## Hf3PtS3Se5 (P3m1, No. 156)
rev-vdW-DF2 results
remark: doubtful: it includes the strain energy of another functional's geometry
heat of formation: -1.20 eV/atom

## K2TiBr4Cl2 (I4/mmm, No. 139)
DFT (PBEsol) results
heat of formation: -1.69 eV/atom

## LiAuMoSe4 (I-4)
DFT (PBEsol) results
heat of formation: -0.29 eV/atom

## Ti3GaN2 (P63/mmc, No. 194)
DFT (r2SCAN) results
heat of formation: -1.53 eV/atom